Relaxed structures from a DFT study of an adlayer of MoO3 on Mo(111)

They can include metastable forms and reference structures, such as a clean host or a free molecule. Learned potentials proposed many of the starting structures, and made any amorphous part.

A slab (Mo89O15), relaxed in rev-vdW-DF2 with the first 42 atoms held:
104
Lattice="11.7814 0 0 -5.8907 10.203 0 0 0 27.5" pbc="T T F"
Mo 9.257 0.486 6
Mo 1.683 1.943 6
Mo 5.891 3.401 6
Mo -1.683 4.859 6
Mo 2.525 6.316 6
Mo 6.732 7.774 6
Mo -0.841 9.231 6
Mo 6.732 0.972 6.909
Mo -0.841 2.429 6.909
Mo 3.366 3.887 6.909
Mo 7.574 5.344 6.909
Mo 0 6.802 6.909
Mo 4.208 8.26 6.909
Mo -3.366 9.717 6.909
Mo 0 0 7.818
Mo 4.208 1.458 7.818
Mo 8.415 2.915 7.818
Mo 0.842 4.373 7.818
Mo 5.049 5.83 7.818
Mo -2.525 7.288 7.818
Mo 1.683 8.745 7.818
Mo 9.257 0.486 8.727
Mo 1.683 1.943 8.727
Mo 5.891 3.401 8.727
Mo -1.683 4.859 8.727
Mo 2.525 6.316 8.727
Mo 6.732 7.774 8.727
Mo -0.841 9.231 8.727
Mo 6.732 0.972 9.636
Mo -0.841 2.429 9.636
Mo 3.366 3.887 9.636
Mo 7.574 5.344 9.636
Mo 0 6.802 9.636
Mo 4.208 8.26 9.636
Mo -3.366 9.717 9.636
Mo 0 0 10.545
Mo 4.208 1.458 10.545
Mo 8.415 2.915 10.545
Mo 0.842 4.373 10.545
Mo 5.049 5.83 10.545
Mo -2.525 7.288 10.545
Mo 1.683 8.745 10.545
Mo 5.902 3.396 11.434
Mo 9.263 0.498 11.479
Mo 1.677 1.952 11.459
Mo -1.676 4.857 11.458
Mo 2.506 6.325 11.47
Mo 6.742 7.771 11.469
Mo -0.853 9.221 11.459
Mo 4.198 8.268 12.297
Mo -3.391 9.712 12.349
Mo 6.749 0.95 12.375
Mo -0.805 2.446 12.401
Mo 3.371 3.902 12.357
Mo 7.6 5.308 12.37
Mo -0.036 6.813 12.394
Mo 4.204 1.473 13.238
Mo 5.067 5.832 13.249
Mo 11.76 0.032 13.294
Mo 8.476 2.906 13.294
Mo 0.814 4.41 13.312
Mo -2.537 7.268 13.322
Mo 1.655 8.739 13.292
Mo 5.927 3.363 14.141
Mo 6.708 7.719 14.14
Mo 9.288 0.529 14.202
Mo 1.698 1.959 14.205
Mo -1.642 4.842 14.248
Mo 2.465 6.356 14.154
Mo -0.902 9.249 14.184
Mo 4.184 8.246 14.915
Mo 3.395 4.03 15.044
Mo -3.503 9.702 15.049
Mo 6.8 0.908 15.098
Mo 7.524 5.263 15.156
Mo -0.035 6.95 15.338
Mo -0.685 2.372 15.386
Mo 4.221 1.559 15.812
Mo 4.976 5.872 15.926
Mo 8.522 2.844 15.956
Mo 1.004 4.491 15.966
Mo -2.723 7.163 15.984
Mo 1.687 8.833 15.992
Mo 5.895 10.097 15.986
Mo 6.037 3.211 16.838
O 3.981 3.317 16.935
Mo -1.426 9.52 16.88
O 5.847 1.071 17.001
Mo 1.951 2.187 17.036
Mo -1.561 4.977 16.954
O 6.51 5.119 16.972
O -3.256 8.815 16.952
O -1.648 3.079 17.147
O 0.125 5.885 17.109
O 0.054 8.332 17.068
O 0.245 1.467 17.207
Mo 4.136 8.221 17.442
O 3.304 0.919 17.588
O 7.679 2.865 17.679
O 1.472 3.831 17.739
O -2.474 6.369 17.781
O 4.447 6.461 17.764
O 2.458 8.82 17.827
O 5.509 9.339 17.811

A slab (Mo89O15), relaxed in rev-vdW-DF2 with the first 42 atoms held:
104
Lattice="11.7814 0 0 -5.8907 10.203 0 0 0 27.5" pbc="T T F"
Mo 9.257 0.486 6
Mo 1.683 1.943 6
Mo 5.891 3.401 6
Mo -1.683 4.859 6
Mo 2.525 6.316 6
Mo 6.732 7.774 6
Mo -0.841 9.231 6
Mo 6.732 0.972 6.909
Mo -0.841 2.429 6.909
Mo 3.366 3.887 6.909
Mo 7.574 5.344 6.909
Mo 0 6.802 6.909
Mo 4.208 8.26 6.909
Mo -3.366 9.717 6.909
Mo 0 0 7.818
Mo 4.208 1.458 7.818
Mo 8.415 2.915 7.818
Mo 0.842 4.373 7.818
Mo 5.049 5.83 7.818
Mo -2.525 7.288 7.818
Mo 1.683 8.745 7.818
Mo 9.257 0.486 8.727
Mo 1.683 1.943 8.727
Mo 5.891 3.401 8.727
Mo -1.683 4.859 8.727
Mo 2.525 6.316 8.727
Mo 6.732 7.774 8.727
Mo -0.841 9.231 8.727
Mo 6.732 0.972 9.636
Mo -0.841 2.429 9.636
Mo 3.366 3.887 9.636
Mo 7.574 5.344 9.636
Mo 0 6.802 9.636
Mo 4.208 8.26 9.636
Mo -3.366 9.717 9.636
Mo 0 0 10.545
Mo 4.208 1.458 10.545
Mo 8.415 2.915 10.545
Mo 0.842 4.373 10.545
Mo 5.049 5.83 10.545
Mo -2.525 7.288 10.545
Mo 1.683 8.745 10.545
Mo 2.499 6.32 11.448
Mo 9.244 0.494 11.463
Mo 1.688 1.919 11.473
Mo 5.9 3.377 11.465
Mo -1.675 4.851 11.453
Mo 6.743 7.803 11.459
Mo -0.84 9.238 11.48
Mo -0.839 2.409 12.333
Mo 4.187 8.276 12.316
Mo 6.721 0.971 12.414
Mo 3.376 3.864 12.367
Mo 7.578 5.329 12.357
Mo -0.016 6.824 12.366
Mo -3.349 9.701 12.405
Mo 5.044 5.861 13.158
Mo 8.41 2.925 13.327
Mo 0.843 4.358 13.288
Mo -2.511 7.277 13.274
Mo 1.635 8.771 13.337
Mo 4.243 1.42 13.351
Mo 5.872 10.201 13.365
Mo 2.489 6.289 14.142
Mo 9.242 0.533 14.207
Mo 1.752 1.918 14.172
Mo 5.885 3.384 14.241
Mo -1.621 4.823 14.182
Mo 6.735 7.783 14.174
Mo -0.857 9.221 14.304
Mo 4.116 8.148 14.932
Mo -0.769 2.346 15.016
Mo 3.499 3.993 14.954
Mo 7.441 5.423 15.002
Mo 0.004 6.808 15.101
Mo -3.408 9.604 15.139
Mo 6.734 1.001 15.279
Mo 4.997 5.976 15.836
Mo -2.594 7.122 15.901
Mo 8.33 3.181 16.048
Mo 1.021 4.429 16.011
Mo 1.768 8.82 15.968
Mo 4.228 1.371 16.117
O 2.327 2.757 16.139
Mo 5.597 9.807 16.193
O 1.565 0.095 16.787
O 8.567 5.303 16.823
O 3.824 8.99 16.833
O 0.089 5.916 16.911
Mo 9.39 0.967 16.974
Mo 0.658 1.922 16.986
Mo -1.333 4.372 16.959
O 7.53 0.398 17.077
Mo 5.541 3.718 17.19
Mo -0.847 8.876 17.208
O 9.466 2.824 17.73
O 7.101 3.042 17.698
O 5.189 5.491 17.701
O -2.095 7.65 17.749
O 0.79 8.343 17.732
O 4.449 0.29 17.769
O 4.222 2.678 17.763
O 11.125 0.75 17.93
O 0.333 3.637 17.864

A slab (Mo90O18), relaxed in rev-vdW-DF2 with the first 42 atoms held:
108
Lattice="11.7814 0 0 -5.8907 10.203 0 0 0 27.5" pbc="T T F"
Mo 9.257 0.486 6
Mo 1.683 1.943 6
Mo 5.891 3.401 6
Mo -1.683 4.859 6
Mo 2.525 6.316 6
Mo 6.732 7.774 6
Mo -0.841 9.231 6
Mo 6.732 0.972 6.909
Mo -0.841 2.429 6.909
Mo 3.366 3.887 6.909
Mo 7.574 5.344 6.909
Mo 0 6.802 6.909
Mo 4.208 8.26 6.909
Mo -3.366 9.717 6.909
Mo 0 0 7.818
Mo 4.208 1.458 7.818
Mo 8.415 2.915 7.818
Mo 0.842 4.373 7.818
Mo 5.049 5.83 7.818
Mo -2.525 7.288 7.818
Mo 1.683 8.745 7.818
Mo 9.257 0.486 8.727
Mo 1.683 1.943 8.727
Mo 5.891 3.401 8.727
Mo -1.683 4.859 8.727
Mo 2.525 6.316 8.727
Mo 6.732 7.774 8.727
Mo -0.841 9.231 8.727
Mo 6.732 0.972 9.636
Mo -0.841 2.429 9.636
Mo 3.366 3.887 9.636
Mo 7.574 5.344 9.636
Mo 0 6.802 9.636
Mo 4.208 8.26 9.636
Mo -3.366 9.717 9.636
Mo 0 0 10.545
Mo 4.208 1.458 10.545
Mo 8.415 2.915 10.545
Mo 0.842 4.373 10.545
Mo 5.049 5.83 10.545
Mo -2.525 7.288 10.545
Mo 1.683 8.745 10.545
Mo 2.503 6.316 11.45
Mo 9.247 0.496 11.46
Mo 1.688 1.924 11.471
Mo 5.898 3.378 11.465
Mo -1.676 4.849 11.456
Mo 6.746 7.802 11.461
Mo -0.848 9.24 11.478
Mo -0.839 2.41 12.332
Mo 4.192 8.275 12.31
Mo 6.718 0.973 12.408
Mo 3.38 3.865 12.375
Mo 7.576 5.332 12.361
Mo -0.02 6.818 12.355
Mo -3.353 9.702 12.409
Mo 5.054 5.855 13.166
Mo 8.405 2.925 13.325
Mo 0.842 4.355 13.308
Mo -2.513 7.279 13.281
Mo 1.632 8.764 13.306
Mo 4.233 1.422 13.351
Mo 5.871 10.202 13.365
Mo 2.488 6.29 14.113
Mo 9.235 0.53 14.203
Mo 1.725 1.936 14.175
Mo 5.885 3.384 14.247
Mo -1.627 4.814 14.179
Mo 6.73 7.773 14.183
Mo -0.851 9.225 14.3
Mo 4.116 8.14 14.919
Mo -0.791 2.35 15.01
Mo 3.508 3.995 14.968
Mo 7.458 5.429 15.014
Mo 0.004 6.791 15.082
Mo -3.415 9.596 15.144
Mo 6.728 0.994 15.258
Mo 5.003 5.965 15.833
Mo -2.568 7.165 15.913
Mo 1.781 8.81 15.922
Mo 4.182 1.37 16.1
O 2.364 2.689 16.117
Mo 8.321 3.156 16.058
Mo 1.057 4.478 16.129
Mo 5.586 9.811 16.182
O 1.55 0.112 16.779
O 8.589 5.33 16.817
O 3.811 8.982 16.818
Mo 9.355 0.937 16.975
Mo 0.649 1.942 16.981
Mo -1.344 4.331 16.971
O -0.008 5.956 16.956
O 7.466 0.342 17.073
Mo 5.552 3.678 17.202
Mo -0.729 8.87 17.198
O 2.499 5.302 17.304
O 4.522 0.252 17.726
O 9.453 2.792 17.735
O 7.111 2.994 17.705
O 5.349 5.454 17.686
O 4.238 2.636 17.783
O -1.972 7.663 17.755
O 0.988 8.192 17.845
O 11.105 0.749 17.903
O 0.279 3.604 17.918
Mo 1.848 6.562 18.556
O 3.244 7.157 19.315
O 0.884 5.86 19.766

A slab (Mo90O18), relaxed in rev-vdW-DF2 with the first 42 atoms held:
108
Lattice="11.7814 0 0 -5.8907 10.203 0 0 0 27.5" pbc="T T F"
Mo 9.257 0.486 6
Mo 1.683 1.943 6
Mo 5.891 3.401 6
Mo -1.683 4.859 6
Mo 2.525 6.316 6
Mo 6.732 7.774 6
Mo -0.841 9.231 6
Mo 6.732 0.972 6.909
Mo -0.841 2.429 6.909
Mo 3.366 3.887 6.909
Mo 7.574 5.344 6.909
Mo 0 6.802 6.909
Mo 4.208 8.26 6.909
Mo -3.366 9.717 6.909
Mo 0 0 7.818
Mo 4.208 1.458 7.818
Mo 8.415 2.915 7.818
Mo 0.842 4.373 7.818
Mo 5.049 5.83 7.818
Mo -2.525 7.288 7.818
Mo 1.683 8.745 7.818
Mo 9.257 0.486 8.727
Mo 1.683 1.943 8.727
Mo 5.891 3.401 8.727
Mo -1.683 4.859 8.727
Mo 2.525 6.316 8.727
Mo 6.732 7.774 8.727
Mo -0.841 9.231 8.727
Mo 6.732 0.972 9.636
Mo -0.841 2.429 9.636
Mo 3.366 3.887 9.636
Mo 7.574 5.344 9.636
Mo 0 6.802 9.636
Mo 4.208 8.26 9.636
Mo -3.366 9.717 9.636
Mo 0 0 10.545
Mo 4.208 1.458 10.545
Mo 8.415 2.915 10.545
Mo 0.842 4.373 10.545
Mo 5.049 5.83 10.545
Mo -2.525 7.288 10.545
Mo 1.683 8.745 10.545
Mo -1.696 4.862 11.445
Mo 9.268 0.488 11.463
Mo 1.681 1.935 11.456
Mo 5.904 3.397 11.476
Mo 2.524 6.316 11.457
Mo 6.724 7.786 11.468
Mo -0.846 9.234 11.451
Mo 3.37 3.879 12.347
Mo -0.021 6.798 12.342
Mo 6.727 0.954 12.365
Mo -0.837 2.428 12.382
Mo 7.57 5.335 12.372
Mo 4.223 8.249 12.366
Mo -3.357 9.723 12.369
Mo 0.011 0.003 13.346
Mo 4.221 1.47 13.28
Mo 8.417 2.894 13.318
Mo 0.827 4.389 13.261
Mo 5.05 5.817 13.253
Mo -2.571 7.308 13.289
Mo 1.682 8.729 13.256
Mo 9.236 0.449 14.183
Mo 1.701 1.971 14.201
Mo 5.916 3.399 14.217
Mo -1.705 4.87 14.173
Mo 2.51 6.279 14.177
Mo 6.704 7.764 14.22
Mo -0.854 9.217 14.181
Mo 6.766 0.92 15.124
Mo -0.793 2.485 15.109
Mo 3.386 3.902 15.063
Mo 7.503 5.311 15.128
Mo -0.064 6.83 15.054
Mo 4.225 8.202 15.083
Mo -3.334 9.785 15.123
Mo 4.302 1.455 15.935
Mo 8.489 2.81 15.94
Mo 4.996 5.789 15.898
Mo 1.627 8.592 15.871
Mo 0.092 0.029 15.968
Mo -2.644 7.375 15.965
Mo 0.834 4.431 16.056
Mo -1.798 5.003 16.746
O 10.551 1.428 16.829
O 1.911 0.245 16.927
O 3.609 3.066 16.942
O -0.133 6.029 16.917
O 7.598 1.329 16.994
O 3.359 8.375 16.955
Mo 1.819 2.297 17.081
O 8.098 5.955 17.091
Mo 9.134 0.07 17.154
Mo -0.798 9.255 17.19
O 5.859 8.974 17.611
O 4.678 0.74 17.746
O 5.404 6.143 17.723
O 0.945 8.925 17.718
O 1.443 4.117 17.776
Mo 6.781 7.418 17.825
O -2.039 8.055 17.759
O 9.332 3.468 17.895
O 0.508 1.911 18.575
Mo -1.258 2.304 18.907
O 9.544 0.739 19.004
O 7.367 7.409 19.405
O -1.235 3.008 20.44

A slab (Mo90O18), relaxed in rev-vdW-DF2 with the first 42 atoms held:
108
Lattice="11.7814 0 0 -5.8907 10.203 0 0 0 27.5" pbc="T T F"
Mo 9.257 0.486 6
Mo 1.683 1.943 6
Mo 5.891 3.401 6
Mo -1.683 4.859 6
Mo 2.525 6.316 6
Mo 6.732 7.774 6
Mo -0.841 9.231 6
Mo 6.732 0.972 6.909
Mo -0.841 2.429 6.909
Mo 3.366 3.887 6.909
Mo 7.574 5.344 6.909
Mo 0 6.802 6.909
Mo 4.208 8.26 6.909
Mo -3.366 9.717 6.909
Mo 0 0 7.818
Mo 4.208 1.458 7.818
Mo 8.415 2.915 7.818
Mo 0.842 4.373 7.818
Mo 5.049 5.83 7.818
Mo -2.525 7.288 7.818
Mo 1.683 8.745 7.818
Mo 9.257 0.486 8.727
Mo 1.683 1.943 8.727
Mo 5.891 3.401 8.727
Mo -1.683 4.859 8.727
Mo 2.525 6.316 8.727
Mo 6.732 7.774 8.727
Mo -0.841 9.231 8.727
Mo 6.732 0.972 9.636
Mo -0.841 2.429 9.636
Mo 3.366 3.887 9.636
Mo 7.574 5.344 9.636
Mo 0 6.802 9.636
Mo 4.208 8.26 9.636
Mo -3.366 9.717 9.636
Mo 0 0 10.545
Mo 4.208 1.458 10.545
Mo 8.415 2.915 10.545
Mo 0.842 4.373 10.545
Mo 5.049 5.83 10.545
Mo -2.525 7.288 10.545
Mo 1.683 8.745 10.545
Mo 9.257 0.491 11.451
Mo 1.687 1.933 11.478
Mo 5.877 3.385 11.457
Mo -1.682 4.849 11.451
Mo 2.512 6.305 11.456
Mo 6.749 7.794 11.462
Mo -0.845 9.242 11.469
Mo 7.564 5.332 12.348
Mo -0.013 6.823 12.348
Mo 4.211 8.267 12.315
Mo 6.726 0.974 12.385
Mo -0.838 2.421 12.374
Mo 3.366 3.845 12.395
Mo -3.353 9.727 12.401
Mo 5.062 5.817 13.21
Mo 11.777 0.004 13.345
Mo 8.382 2.92 13.28
Mo 0.832 4.355 13.292
Mo -2.52 7.293 13.266
Mo 1.664 8.763 13.287
Mo 4.228 1.421 13.352
Mo 2.522 6.302 14.103
Mo 9.291 0.512 14.176
Mo 5.802 3.396 14.235
Mo -1.68 4.859 14.169
Mo 6.743 7.747 14.175
Mo 1.64 1.986 14.28
Mo -0.814 9.245 14.26
Mo 4.185 8.134 14.918
Mo 3.426 3.946 15.127
Mo 7.525 5.409 15.082
Mo -0.001 6.867 15.052
Mo -3.355 9.622 15.132
Mo 6.727 0.967 15.197
Mo -0.875 2.445 15.155
Mo 8.186 3.005 15.91
Mo 0.87 4.567 15.9
Mo 5.067 5.914 15.853
Mo -2.539 7.289 15.931
Mo 1.893 8.815 15.912
O 2.715 2.277 16.096
Mo 5.727 9.901 16.096
Mo 4.384 1.145 16.355
O 1.661 0.004 16.832
O 3.973 8.979 16.811
Mo 9.424 0.83 16.904
Mo -1.468 4.64 16.883
O -3.282 5.692 16.889
O 7.503 0.331 17.042
Mo 0.895 1.972 16.987
O 2.603 4.965 16.975
O 0.018 6.116 17.027
O 9.777 2.773 17.11
Mo 5.739 3.599 17.218
Mo -0.516 8.704 17.292
O 0.229 3.665 17.665
O 5.442 5.36 17.683
O 11.219 0.793 17.802
O 7.421 3.183 17.751
O -1.975 7.753 17.786
O 1.274 8.135 17.85
O 4.863 0.143 17.906
O 4.459 2.554 17.896
Mo 2.071 6.352 18.236
O 3.567 6.925 18.792
O 1.306 5.684 19.594
